Computed values

near-interface oxygen vacancy in the a-Al2O3/ZnO(11-20) stack, d = 3.8 Å from interface 1 into ZnO, NN: 4 Zn by HISS (remark: one site in one model; shallow levels aren't counted) → stable charge with the Fermi level at the VBM of ZnO 2 e, stable charge with the Fermi level at the CBM of ZnO 0.00 e
Ge-doped InN (P63mc, 6.25% of In sites substituted, 2.0×10²¹ cm⁻³), periodically doped with neutral impurities, r2SCAN cell parameters from before doping, excluding SOC by TASK on r2SCAN geometries (remark: not checked against measurements) → number of free electrons per dopant 1
a-InGaZnO4 at a low density of 5.24 g/cm³, In atom (neighbours O at 2.11, 2.15, 2.16, 2.19, 2.27 and 2.35 Å; nearest metal In at 3.14 Å; 4.57 Å from the defect) at an O vacancy holding one H (charge 0; as H on metal; the missing O was bonded to 2 In and 2 Zn; nearest metals Zn at 1.8 Å, Zn at 2.0 Å, Ga at 3.3 Å, In at 3.3 Å and In at 3.4 Å) by HSE06 on r2SCAN geometries (remark: not checked against measurements; a learned potential made the glass; it may ionize in a larger cell; this method's Ga and In couplings were 30 to 70% too small in two measured radicals; the isotropic part lacks core polarization; this form is never the stable one in HSE06) → isotropic ¹¹⁵In hyperfine coupling 125 MHz, principal ¹¹⁵In hyperfine value (smallest in size) 123 MHz, principal ¹¹⁵In hyperfine value (middle in size) 124 MHz, principal ¹¹⁵In hyperfine value (largest in size) 128 MHz
C on Si's site near the interface of nitrided SiO2 on the polar faces of 4H-SiC, 1.1 Å into the 4H-SiC from interface 2, the C face, (000-1), of 4H-SiC against nitrided SiO2, at a site bonded to 2 C + 2 N, Fermi level at the VBM of 4H-SiC, against graphite and Si by HISS (remark: one site in one model; includes a wider rearrangement of the stack; not checked against measurements) → formation energy (charge 0) 5.64 eV
Al(Me-amd) adsorbed on Al-terminated NiAl(100), Me-amd: N,N'-dimethylacetamidinate by rev-vdW-DF2 (remark: this method missed its lab check) → formation energy (against Al(s), CH4(g), NH3(g) and H2(g)) 1.46 eV
the aqueous equilibrium [Ti(C5H7O2)(OH)3(H2O)] + C5H8O2 ⇌ [TiO(C5H7O2)2(H2O)] + 2 H2O, ligand, in any protonation state: acetylacetonate by PBE0-D3(BJ)/SMD//B3LYP-D4 with no outer waters (remark: not checked against measurements, and ωB97M-V/SMD's mean absolute error on binding constants is 9.3 log units) → log10 of the equilibrium constant at 25 °C 4.7
reaction Ti(C6H6)2* → Ti(cyclo[CCHCHCHCHCH])(C6H6)* + H* on Si-terminated C54-TiSi2(111) precovered with 1.7 C6H6 per nm², 1.82 nm² of surface per periodic cell by rev-vdW-DF2 (remark: this method missed its lab check on clean surfaces' barriers; the barrier may be too low, as DFT didn't follow the whole path; it binds differently on the clean surface) → energy of the transition state less that on the clean surface, both relative to the gas -0.16 eV
fluorine-passivated Si(100)-2×1 surface with one fluorine atom on each dimer atom, etch step CF3(g) → CF3 (on the site's neighbour Si), with none of the surface's bonds parted (the first reaction of CF3• near the Si-Si back bond of (*Si)2(*SiF)SiF), computational cell spanning 1.18 nm² in the surface plane by transition-state theory on HSE06-D3(BJ)//r2SCAN+rVV10 with a CCSD(T) cluster correction (remark: this method missed its lab check on barriers; another bond may react more easily; semilocal DFT tends to lower or remove radicals' barriers) → log10 of the rate of crossing the barrier in s⁻¹ (from the gas at 1 Torr, per free site, 25 °C) -6.2, log10 of the rate of crossing the barrier in s⁻¹ (from the gas at 1 Torr, per free site, 250 °C) -3.0, log10 of the rate of crossing the barrier in s⁻¹ (from the gas at 1 Torr, per free site, 600 °C) -1.1, log10 of the rate constant of crossing the barrier in s⁻¹ (from the adsorbed state, 25 °C) 2.3, log10 of the rate constant of crossing the barrier in s⁻¹ (from the adsorbed state, 250 °C) 6.2